Simulation summary

Mn2Ni2SeSTe2 [P3m1], superlattice with 1/1 periodicity; DFT-LDA; heat of formation: -0.2 eV atom⁻¹